{"formula": "IrH(CO)⁺ formation via neutral loss of CO from IrH(CO)2⁺ in the gas phase", "xc": "ωB97M-V//ωB97X-D3(BJ)", "remark": "not checked against measurements", "energy of dissociation at 0 K [eV]": 2.17}
{"formula": "gas-phase reaction Hf(NMe2)(OiPr)3 → Hf(NMe2)(OiPr)2 + OiPr", "xc": "a collision-limit estimate on ωB97M(2)//PBE0-D3(BJ)", "remark": "not checked against measurements", "log10 of an upper bound on the high-pressure rate constant in s⁻¹ at 200 °C": -35.4, "log10 of an upper bound on the high-pressure rate constant in s⁻¹ at 300 °C": -25.7, "log10 of an upper bound on the high-pressure rate constant in s⁻¹ at 400 °C": -18.9}
{"formula": "CH3NC(CH3)NCH2 adsorbed on Ru(10-11)", "xc": "detailed balance with unit sticking on RPBE//rev-vdW-DF2", "remark": "the same calculation in rev-vdW-DF2 missed its lab check on binding energies", "lg(k_des/s⁻¹) at T = 200 °C": -3.1, "lg(k_des/s⁻¹) at T = 300 °C": 0.7, "lg(k_des/s⁻¹) at T = 400 °C": 3.4}
{"formula": "amorphous InGaO_x (In/Ga = 1/1)", "case": "In atom (neighbours O at 2.13, 2.19, 2.22, 2.23, 2.23 and 2.29 Å; nearest metal Ga at 3.09 Å; 4.83 Å from the defect) at an O vacancy (charge +1; the missing O was bonded to 1 In and 2 Ga; nearest metals Ga at 1.7 Å, Ga at 1.7 Å, In at 2.6 Å, In at 3.6 Å and In at 3.9 Å)", "xc": "r2SCAN", "remark": "not checked against measurements; a learned potential made the glass; this method's Ga and In couplings were 30 to 70% too small in two measured radicals; the isotropic part lacks core polarization; this form is never the stable one in HSE06", "¹¹⁵In isotropic hyperfine coupling constant [MHz]": 65.2, "¹¹⁵In hyperfine coupling tensor principal component (smallest in magnitude) [MHz]": 63.3, "¹¹⁵In hyperfine coupling tensor principal component (intermediate in magnitude) [MHz]": 63.8, "largest-magnitude principal value of the ¹¹⁵In hyperfine tensor [MHz]": 68.5}
{"formula": "2H-MoS2:V (P63/mmc, [V] = 7.7×10²⁰ cm⁻³, 4.17% of Mo sites)", "case": "layered bulk, neutral dopants in a periodic supercell, undoped r2SCAN+rVV10 lattice parameters, without SOC", "xc": "HSE06 on r²SCAN+rVV10 geometries", "remark": "this method missed its lab check", "free-hole optical mass m_opt [m0]": 0.807, "plasma energy Ep without background dielectric screening [eV]": 1.15}
{"formula": "gaseous Bi(NH2)3⁻", "case": "doublet, anion of: triamidobismuth", "xc": "ωB97X-D3(BJ)", "remark": "the ion is at best metastable", "Bi partial atomic charge (Hirshfeld) [e]": 0.10, "lowest net charge (Hirshfeld) on an individual amido ligand [e]": -0.41, "highest Hirshfeld charge on an NH2 ligand [e]": -0.28, "Hirshfeld atomic spin population of bismuth": 0.68, "minimum Hirshfeld spin population on a single amido ligand": 0.06, "max. Hirshfeld spin on one NH2 ligand": 0.13}
{"formula": "Cu2O(100) with a bridging OH density of 5.6 nm⁻², as a model of the native oxide on Cu", "case": "reaction Ru(tmm)(CO)3 → Ru(tmm)(CO)2* + CO (Ru(tmm)(CO)3 = tricarbonyl(trimethylenemethane)ruthenium) at a full inhibitor layer of (dimethylamino)trimethylsilane (bound by SiMe3(NMe2) + H* → SiC3H9* + C2H7N; 2.8 per nm²), lateral cell area 1.43 nm², under 10 Pa of gas", "xc": "transition-state theory on rev-vdW-DF2//r²SCAN+rVV10", "remark": "not checked against measurements; from a constrained structure, not a true saddle; with estimated vibrations", "common logarithm of the forward reaction rate coefficient (per second, from the adsorbed state) at 250 °C": -26.0}
{"formula": "a 2-atom In cluster on Co(0001)", "case": "lowest form found, unreacted with the surface", "xc": "r²SCAN+rVV10", "remark": "this method missed its lab check", "binding energy per atom relative to isolated adatoms (positive = bound) [eV]": 0.02, "adatom detachment energy (one atom, final state an isolated adatom) [eV]": 0.03, "cluster binding energy per atom with respect to atoms in vacuum (> 0 if bound) [eV]": 3.22}
{"formula": "coincidence interface of B20 CoSi(001) with Ti(0001)", "case": "CSL-type match of 6:15 surface cells, in-plane rotation 0°, Ti strain 3.4% and -0.5%", "xc": "r²SCAN+rVV10", "remark": "the same calculation in r2SCAN missed its lab check; an idealized interface; the partner is strained, as a thick film wouldn't be; the partner has distorted; the interface was relaxed in a higher electronic state; its electronic or magnetic state is unsure", "Wad [J/m^2]": 4.40}
{"formula": "formation of W(OH)2Cl4 from WOCl4 and H2O via gas-phase addition", "xc": "PBE0-D3(BJ)//ωB97X-D3(BJ)", "remark": "not checked against measurements", "Δ‡H at 298 K (singlet PES, referenced to separated reactants) [kJ/mol]": 79.6}
{"formula": "InAs:Zn (F-43m, N_Zn = 6.6×10²⁰ cm⁻³, 3.7% of In sites)", "case": "dopants: neutral and periodic, lattice: undoped r2SCAN+rVV10, site symmetry: -43m", "xc": "r2SCAN", "remark": "not checked against measurements", "mean bond distance between the zinc atom and its first neighbours [Å]": 2.484, "Zn displacement from the substitutional site [Å]": 0.00, "mean nearest-neighbour distance at the substitution site in the pristine host [Å]": 2.634}
{"formula": "ZrO2:Y (Pca2₁, 6.25% cation-site substitution, 1.56% of O sites vacant for charge balance)", "case": "(001) epitaxial film, -2% biaxial strain, alloy modeled by one Zr30Y2O63 SQS, polarization reversal of 32 formula units along the lowest path found without constraints", "xc": "HSE06 on r²SCAN+rVV10 geometries", "remark": "not checked against measurements", "polarization reversal barrier [meV per formula unit]": 24.7}
{"formula": "pyridine adsorbed on bare GaN(10-10)", "case": "coverage 1.01 per nm², intact", "xc": "r²SCAN+rVV10", "deformation energy of the surface [eV]": 0.21, "deformation energy of the adsorbate [eV]": 0.05, "interaction energy of adsorbate and substrate frozen in their adsorbed geometries [eV]": -1.96, "adsorption energy contribution from nonlocal vdW correlation [eV]": -0.29}
{"formula": "formation of MoO(NH2NH)(OH)Cl2 from MoO2Cl2 and N2H4 via gas-phase addition", "xc": "ωB97X-D3(BJ)", "S(products) − S(reactants) at 298 K and 1 bar [J/(mol K)]": -177.4, "zero-point energy correction to the reaction enthalpy [kJ/mol]": 7.5}
{"formula": "interstitial Cl in amorphous In-Ga oxide (In:Ga = 1:2)", "case": "at a site where it rests at charge -1 as a chloride ion, with Cl bonded to Ga at 2.45 Å, In at 2.50 Å, In at 2.67 Å, Fermi level at the conduction band minimum, against ½Cl2", "xc": "r2SCAN", "remark": "a learned potential made the glass; not checked against measurements; one site in one model; includes a lasting rearrangement of the glass", "E_f (q = -1) [eV]": -0.46}
{"formula": "a single H adatom on Cu(100)", "xc": "RPBE", "remark": "the same calculation in r2SCAN+rVV10 missed its lab check on barriers", "minimum activation energy for surface diffusion by hopping [eV]": 0.083}